Simulation summary

| crystal | space group | system | functional | remark | energy of substitution [eV] |
|---|---|---|---|---|---|
| NiAs-type PtSn | P63/mmc | Zr substituting for Sn, 1 in 16 | DFT (PBEsol) | - | -0.6 |
| AlB2-type VB2 | - | N incorporated on the B sublattice (N_B), site fraction 1/16 | DFT (PBEsol) | - | 3.3 |
| YNi3Cu2 | P6/mmm | Au substituting for Cu, 1 in 12 | HSE06 hybrid DFT | - | -0.2 |
| Sn2S3Te | P3m1 | Br incorporated on the S sublattice (Br_S) (site 3 of 6), site fraction 1/18 | vdW-DF2 | doubtful: it includes the strain energy of another functional's geometry | -0.7 |
| Co2AuSi4 | R-3m | Ga substituting for Si (10-fold site), 1 in 16 | DFT (PBEsol) | - | 0.9 |
| In5As2Sb3 | Cm | Se incorporated on the Sb sublattice (Se_Sb) (site 2 of 3), site fraction 1/9 | r2SCAN meta-GGA | doubtful | -0.5 |
| GeSb2Te4 | R3m | Pd incorporated on the Ge sublattice (Pd_Ge), site fraction 1/7 | PET-OMat-S (machine-learned potential) | doubtful: it includes the strain energy of another functional's geometry | 0.0 |
| Zn2SiO4 phase II | - | vanadium incorporated on the Si sublattice, site fraction 1/4 | r2SCAN meta-GGA | - | 1.8 |
| TaInMn2O6 | R3 | N incorporated on the O sublattice (N_O) (site 1 of 2), site fraction 1/24 | HSE06 hybrid DFT | doubtful: it includes the strain energy of another functional's geometry | 3.9 |
| In4Al2P3As3 | Pmm2 | Sn substituting for P (site 2 of 3), 1 in 6 | HSE06 hybrid DFT | doubtful: it includes the strain energy of another functional's geometry | 2.2 |
| TiZrSi2O8 | Cm | Ta incorporated on the Ti sublattice (Ta_Ti), site fraction 1/4 | r²SCAN+D3(BJ)-ATM | - | 1.4 |
| Al2Ga3BAs6 | P1 | Ge incorporated on the Al sublattice (Ge_Al) (site 1 of 2), site fraction 1/4 | PET-MAD-S 1.6+D3(BJ) (machine-learned potential) | - | 1.3 |
| Sn3Si5C6Ge2 | P1 | Sb substituting for Si (site 5 of 5), 1 in 10 | r2SCAN meta-GGA | doubtful: the cells may differ in a second way, such as a distortion that only some of them made, so their differences needn't come from the stated change | 1.1 |
| Zr3GeO8 | I-42m | P incorporated on the Ge sublattice (P_Ge), site fraction 1/4 | rev-vdW-DF2 | doubtful: it includes the strain energy of another functional's geometry | 0.5 |
| AlCuTe2 | I-42d | Ge incorporated on the Te sublattice (Ge_Te), site fraction 1/16 | SG4 | - | 1.9 |
| CoI2O6 | P21 | S incorporated on the O sublattice (S_O) (site 1 of 6), site fraction 1/24 | HSE06 hybrid DFT | - | 2.3 |